crystal & case & method & remark & result \\
\hline
hydrogenated amorphous silicon carbide (a-SiC:H, 42 at.% H, Si₄₀C₄₄H₆₀ cell) & reaction Si-C + NH3 → Si-NH2 + H-C of one molecule with one Si-C bond, at a representative 1.91 Å Si–C bond, with the attacked Si coordinated by 4 C, and the leaving C by 1 H and 3 Si at 107°, 111° and 115° to that bond & r2SCAN+rVV10 & this method missed its lab check on reaction energies; the glass is a bond-switching model; other bonds change too & ΔG of reaction at 25 °C, 1 bar per gas 3.11 eV; ΔG of reaction at 400 °C, 1 bar per gas 3.80 eV; ΔG of reaction at 900 °C, 1 bar per gas 4.68 eV \\
SiBCN glass (H atomic fraction 8%, model stoichiometry Si₂₈B₂₄N₅₄C₈H₁₀) & reaction B-C + H2O → B-OH + H-C of one molecule with one B-C bond, single typical site: bond length 1.55 Å, B under attack with 2 N and 1 C neighbors, departing C with 2 B and 2 Si neighbors at 99°, 111° and 118° to the bond & r2SCAN+rVV10 & this method missed its lab check on reaction energies; the glass is a bond-switching model; this glass's gap and easiest reactions may be those of defects & ΔG of reaction at 25 °C, 1 bar per gas 0.39 eV; ΔG of reaction at 400 °C, 1 bar per gas 1.02 eV; ΔG of reaction at 900 °C, 1 bar per gas 1.83 eV \\
amorphous phase of InGaZnO₄ & reaction Zn-O + H2O → Zn-OH + H-O of one molecule with one Zn-O bond, at one 2.06 Å bond picked as typical, with the attacked Zn bonded to 5 O, and the leaving O to 1 Ga, 1 Zn and 2 In at angles of 95°, 104° and 125° to the bond & r2SCAN+rVV10 & this method missed its lab check on reaction energies; a learned potential made the glass; other bonds change too; the search is unsure in glasses with a metal; the molecule falls apart with no barrier; includes a lasting rearrangement of the glass & ΔG of reaction at 25 °C, 1 bar per gas 1.52 eV; ΔG of reaction at 400 °C, 1 bar per gas 2.20 eV; ΔG of reaction at 900 °C, 1 bar per gas 3.09 eV \\
amorphous Hf2Si2O5N2 & reaction Hf-O + H2O → Hf-OH + H-O of one molecule with one Hf-O bond, at one 1.96 Å bond picked for a low product, with the attacked Hf bonded to 6 O, and the leaving O to 2 Hf at an angle of 147° to the bond & r2SCAN+rVV10 & this method missed its lab check on reaction energies; a learned potential made the glass; other bonds change too; the search is unsure in glasses with a metal; the attacked bond doesn't fully break & ΔG of reaction at 25 °C, 1 bar per gas -1.91 eV; ΔG of reaction at 400 °C, 1 bar per gas -1.27 eV; ΔG of reaction at 900 °C, 1 bar per gas -0.46 eV \\
amorphous phase of Zr₂Al₂O₇ & reaction Al-O + NH3 → Al-NH2 + H-O of one molecule with one Al-O bond, one reaction site chosen for a low transition state: 1.85 Å bond, attacked Al 5-fold coordinated by O, leaving O linked to 1 Al and 3 Zr, making angles of 91°, 101° and 110° with the bond & r2SCAN+rVV10 & this method missed its lab check on reaction energies; a learned potential made the glass; other bonds change too; the search is unsure in glasses with a metal; the attacked bond doesn't fully break & ΔG of reaction at 25 °C, 1 bar per gas 1.31 eV; ΔG of reaction at 400 °C, 1 bar per gas 1.96 eV; ΔG of reaction at 900 °C, 1 bar per gas 2.78 eV \\
amorphous organosilicate dielectric (SiCOH) averaging 0.67 methyl groups per silicon atom (simulated as Si₂₇C₁₈O₄₅H₅₄) & reaction Si-CH3 + H2O → Si-OH + CH4 of one molecule with one Si-CH3 bond, for one 1.83 Å Si–C bond selected for low transition-state energy, attacked Si coordinated by 3 O and 1 C, leaving C by 3 H and 1 Si, at 110°, 111° and 113° to the breaking bond & r2SCAN+rVV10 & this method missed its lab check on reaction energies; the glass is a bond-switching model & reaction free energy (25 °C, 1 bar of each gas, by-product in the gas phase) -1.27 eV; reaction free energy (400 °C, 1 bar of each gas, by-product in the gas phase) -1.19 eV; reaction free energy (900 °C, 1 bar of each gas, by-product in the gas phase) -1.08 eV \\
amorphous phase of MgSiO₃ & reaction Mg-O + HF → Mg-F + H-O of one molecule with one Mg-O bond, at one 2.02 Å bond picked for a low product, with the attacked Mg bonded to 5 O, and the leaving O to 1 Si and 2 Mg at angles of 91° and 137° to the bond & r2SCAN+rVV10 & this method missed its lab check on reaction energies; a learned potential made the glass; other bonds change too; the search is unsure in glasses with a metal; counted from a lower form of the glass & ΔG of reaction at 25 °C, 1 bar per gas -1.26 eV; ΔG of reaction at 400 °C, 1 bar per gas -0.69 eV; ΔG of reaction at 900 °C, 1 bar per gas 0.05 eV \\
hydrogenated amorphous silicon carbonitride (SiCN:H) with 39% H (modelled as Si36N22C28H54) & reaction Si-C + NH3 → Si-NH2 + H-C of one molecule with one Si-C bond, at one 1.85 Å bond picked as typical, with the attacked Si bonded to 1 N and 3 C, and the leaving C to 1 H and 3 Si at angles of 104°, 111° and 116° to the bond & r2SCAN+rVV10 & this method missed its lab check on reaction energies; the glass is a bond-switching model; other bonds change too & ΔG of reaction at 25 °C, 1 bar per gas 2.27 eV; ΔG of reaction at 400 °C, 1 bar per gas 2.93 eV; ΔG of reaction at 900 °C, 1 bar per gas 3.77 eV \\
amorphous phase of Y₂O₃ & reaction Y-O + HF → Y-F + H-O of one molecule with one Y-O bond, for a single typical 2.21 Å bond, target Y 6-fold coordinated by O, leaving O 4-fold by Y at 94°, 106° and 132° to the bond & r2SCAN+rVV10 & this method missed its lab check on reaction energies; a learned potential made the glass; other bonds change too; the search is unsure in glasses with a metal; the molecule falls apart with no barrier; the attacked bond doesn't fully break & ΔG of reaction at 25 °C, 1 bar per gas -0.69 eV; ΔG of reaction at 400 °C, 1 bar per gas -0.13 eV; ΔG of reaction at 900 °C, 1 bar per gas 0.59 eV \\
amorphous phase of Al₂O₃ & reaction Al-O + NH3 → Al-NH2 + H-O of one molecule with one Al-O bond, attack on the Al of an AlO5 unit at one 1.83 Å bond chosen for a low saddle point, leaving O shared by 3 Al at 118° and 148° to that bond & r2SCAN+rVV10 & this method missed its lab check on reaction energies; a learned potential made the glass; other bonds change too; the search is unsure in glasses with a metal; includes a lasting rearrangement of the glass & ΔG of reaction at 25 °C, 1 bar per gas 0.68 eV; ΔG of reaction at 400 °C, 1 bar per gas 1.33 eV; ΔG of reaction at 900 °C, 1 bar per gas 2.15 eV \\
amorphous SiO2 & reaction Si-O + H2O → Si-OH + H-O of one molecule with one Si-O bond, at one 1.65 Å bond picked for a low product, with the attacked Si bonded to 4 O, and the leaving O to 2 Si at an angle of 157° to the bond & r2SCAN+rVV10 & this method missed its lab check on reaction energies; a learned potential made the glass & ΔG of reaction at 25 °C, 1 bar per gas -0.34 eV; ΔG of reaction at 400 °C, 1 bar per gas 0.27 eV; ΔG of reaction at 900 °C, 1 bar per gas 1.03 eV \\
amorphous phase of ZrO₂ & reaction Zr-O + H2 → Zr-H + H-O of one molecule with one Zr-O bond, single reaction site chosen for low E_product, 2.16 Å bond, first shell of attacked Zr: 6 O, of leaving O: 3 Zr, θ at O = 101° and 102° relative to the bond & r2SCAN+rVV10 & this method missed its lab check on reaction energies; a learned potential made the glass; other bonds change too; the search is unsure in glasses with a metal; the attacked bond doesn't fully break; includes a lasting rearrangement of the glass & ΔG of reaction at 25 °C, 1 bar per gas 0.96 eV; ΔG of reaction at 400 °C, 1 bar per gas 1.47 eV; ΔG of reaction at 900 °C, 1 bar per gas 2.15 eV \\
B- and P-doped silica glass with B:P:Si = 3:2:14 (simulated as Si₂₈B₆P₄O₇₅) & reaction Si-O + H2 → Si-H + H-O of one molecule with one Si-O bond, breaking one 1.62 Å bond picked to give a low-energy product, where the target Si has 4 bonds to O and the outgoing O has 1 to B and 1 to Si, meeting at 121° & r2SCAN+rVV10 & this method missed its lab check on reaction energies; the glass is a bond-switching model; other bonds change too; includes a lasting rearrangement of the glass & ΔG of reaction at 25 °C, 1 bar per gas 1.04 eV; ΔG of reaction at 400 °C, 1 bar per gas 1.51 eV; ΔG of reaction at 900 °C, 1 bar per gas 2.13 eV \\
amorphous phase of Na₂Si₂O₅ & reaction Si-O + H2O → Si-OH + H-O of one molecule with one Si-O bond, one representative site: d(Si–O) = 1.63 Å, attacked Si neighbors 4 O, leaving O neighbors 2 Si + 1 Na, ∠Si–O–X = 117°, 122° from this bond & r2SCAN+rVV10 & this method missed its lab check on reaction energies; a learned potential made the glass; other bonds change too; the search is unsure in glasses with a metal & ΔG of reaction at 25 °C, 1 bar per gas 0.44 eV; ΔG of reaction at 400 °C, 1 bar per gas 1.06 eV; ΔG of reaction at 900 °C, 1 bar per gas 1.85 eV \\
SiOCN glass (H atomic fraction 11%, model stoichiometry Si₄₀O₄₀N₁₈C₁₀H₁₄) & reaction Si-O + NH3 → Si-NH2 + H-O of one molecule with one Si-O bond, attack at Si bearing 2 O and 2 N, leaving O 2-fold coordinated by Si with a 134° bond angle, one 1.65 Å bond chosen for low TS and product energies & r2SCAN+rVV10 & this method missed its lab check on reaction energies; the glass is a bond-switching model & ΔG of reaction at 25 °C, 1 bar per gas -0.46 eV; ΔG of reaction at 400 °C, 1 bar per gas 0.11 eV; ΔG of reaction at 900 °C, 1 bar per gas 0.80 eV \\
amorphous phase of La₂Si₂O₇ & reaction Si-O + H2O → Si-OH + H-O of one molecule with one Si-O bond, for one 1.61 Å Si–O bond chosen for a low-energy transition state, attacked Si bonded to 4 O, leaving O bonded to 1 Si and 2 La at 115° and 144° to that bond & r2SCAN+rVV10 & this method missed its lab check on reaction energies; a learned potential made the glass; other bonds change too; the search is unsure in glasses with a metal; the attacked bond doesn't fully break & ΔG of reaction at 25 °C, 1 bar per gas 0.41 eV; ΔG of reaction at 400 °C, 1 bar per gas 1.03 eV; ΔG of reaction at 900 °C, 1 bar per gas 1.81 eV \\